Computed values

With HISS, we obtain for PbFe4As10O22 in P-1 (+1% biaxial strain in the (001) plane) (remark: not the ground state) a highest spin magnetic moment among all atomic sites of 4.273 μ_B.
With SevenNet-l3i5 (machine-learned potential), we obtain for BiNbSe4 in Pnna (remark: without LO-TO splitting) a highest phonon wavenumber at q = 0 (without LO–TO splitting) of 251 cm-1.
With rVV10, we obtain for C10H12Br2CuN4O2 in P-1 (at 1 GPa) a highest spin magnetic moment among all atomic sites of 0.483 μ_B.
Calculations on Ge4P5N3 in R3 with PET-OMat-S (machine-learned potential) yield a single-crystal elastic constant C11 of 115.7 GPa, a single-crystal elastic constant C12 of 42.73 GPa, a single-crystal elastic constant C13 of 39.91 GPa, a single-crystal elastic constant C33 of 117.3 GPa and a single-crystal elastic constant C44 of 11.90 GPa.
Calculations on Au8Mg in I4/mmm with MACE-MPA-0 (machine-learned potential) (remark: without LO-TO splitting) yield a highest phonon wavenumber at q = 0 (without LO–TO splitting) of 208 cm-1.
With PBEsol+DMFT, we obtain for As2Ni9Zn in P4/mmm a highest long-lived on-site d-electron moment in the paramagnetic (PM) phase of 0.202 μ_B, a largest instantaneous d-shell moment m_inst of 1.009 μ_B and a quasiparticle mass enhancement 1/Z of 1.703.
With GGA-PBEsol, we obtain for Ag2Ga3Sr in P6/mmm a volume per atom of 19.7 Å³ per atom.
With HSE06 hybrid DFT, we obtain for AgPt3Si6 in R-3m a mean density of states in a window of roughly ±0.2 eV centred on EF of 0.163 states/eV per atom.